Zr6CuGa (Pm-3)
functional: SevenNet-l3i5 (machine-learned potential)
volume: 20 Å^3/atom

monoclinic SnPb₆S₃Te₄ (Cm)
functional: r2SCAN0
volume: 32 Å^3/atom

rhombohedral Ga₅Al₂NAs₆ (R3m)
functional: PBEsol
volume: 21 Å^3/atom

rhombohedral MgSc₂O (magnesium scandium oxide) (R3̄m)
functional: r²SCAN
volume: 17 Å^3/atom

orthorhombic AlInSbBi (Pmm2)
functional: r²SCAN
volume: 34 Å^3/atom

Ca2LaFeO6 (Fm-3m)
functional: r²SCAN
remark: not the ground state
volume: 14 Å^3/atom

WSSe (R3m), +1% biaxial strain in the (0001) plane
functional: GFN1-xTB (tight binding)
remark: doubtful: it relaxed to a cell whose proportions differ from the given one's by over 8%
volume: 18 Å^3/atom

tetragonal MgAt₂ (P4₂/nmc)
functional: r2SCAN+D4+SOC
volume: 44 Å^3/atom

monoclinic MgZn₅Te₂Se₄ (Cm)
functional: PBEsol
volume: 25 Å^3/atom

NaLuRuH6 (F-43m)
functional: mBEEF
volume: 9 Å^3/atom

tetragonal Mn-Al compound MnAl₂ (P4/mmm)
functional: HSE03
remark: doubtful
volume: 18 Å^3/atom

K2CN2 (C2/m)
functional: PET-OMat-S (machine-learned potential)
volume: 19 Å^3/atom

orthorhombic Zn₄SeTe₃ (Cmmm)
functional: PBEsol
volume: 22 Å^3/atom

Li4NI (P4/nmm)
functional: PBEsol+D3(BJ)
volume: 19 Å^3/atom

orthorhombic InGa₆As₅Sb₂ (Imm2), biaxially strained by -2% in the (001) plane
functional: HSEsol
volume: 24 Å^3/atom

monoclinic Hg₂Cd₂Se₃Te (Pm)
functional: SevenNet-l3i5 (machine-learned potential)
volume: 32 Å^3/atom

orthorhombic Na₂HgBr₄ (sodium mercury bromide) (Cmmm)
functional: LDA
volume: 27 Å^3/atom

orthorhombic ZrTiN₂ (zirconium titanium nitride) (Pmma)
functional: SevenNet-0 (machine-learned potential)
volume: 11 Å^3/atom

zinc-blende SiGe, biaxially strained by +1.5% in the (111) plane
functional: Tersoff (force field)
volume: 22 Å^3/atom

rhombohedral K₂RbBiF₆ (potassium rubidium bismuth fluoride) (R3), biaxially strained by +2% in the (112̄0) plane
functional: PBEsol
volume: 21 Å^3/atom

rhombohedral Zn₂STe (R3m)
functional: Stillinger-Weber (force field)
volume: 24 Å^3/atom

orthorhombic Ba-Cd-Au-Zn compound BaCdAu₂Zn (F222)
functional: r²SCAN
volume: 24 Å^3/atom

orthorhombic Mo-Pt-Ni compound Mo₂PtNi (Cmmm)
functional: MACE-MPA-0 (machine-learned potential)
volume: 14 Å^3/atom

hexagonal La₂Cu₂SbP (P6̄m2)
functional: r²SCAN
volume: 23 Å^3/atom

orthorhombic ScIn₂AlN₄ (scandium indium aluminum nitride) (Cmmm), under 6 GPa
functional: PBEsol
volume: 11 Å^3/atom

rhombohedral Na₂LiWO₃F₃ (R3)
functional: r2SCAN+D3(BJ)
volume: 12 Å^3/atom

orthorhombic V-Ga compound VGa (Cmcm), biaxially strained by +0.75% in the (001) plane
functional: PBEsol
volume: 14 Å^3/atom

orthorhombic B₄PAs₂Sb (Pmm2), biaxially strained by +0.5% in the (100) plane
functional: SCAN+rVV10
volume: 14 Å^3/atom

tetragonal MgCd₄O₅ (magnesium cadmium oxide) (I4/m), biaxially strained by +1% in the (100) plane
functional: HSE06
volume: 12 Å^3/atom

CdI2-type HfS₂, +1.5% [112̄0] uniaxial strain
functional: rev-vdW-DF2
volume: 22 Å^3/atom

triclinic BaSrC₄ (barium strontium carbide) (P1̄)
functional: PBEsol
volume: 21 Å^3/atom

tetragonal SrGa₂SiN₄ (I4̄2m)
functional: r²SCAN
volume: 12 Å^3/atom